With r²SCAN molecular dynamics, we obtain for the recoil ejection of Si from the surface of bare β-Si3N4(10-10) (kick along the outward normal to the Si atom, which has 3 Si-N bonds to the surface and lies 0.08 Å below the highest atom, 1.32 nm² cell at 0 K) (remark: not checked against measurements) an estimated outward translational energy of the desorbed Si atom after a recoil of 14.4 eV of 0.39 eV and an estimated outward translational energy of the desorbed Si atom after a recoil of 19.13 eV of 5.33 eV.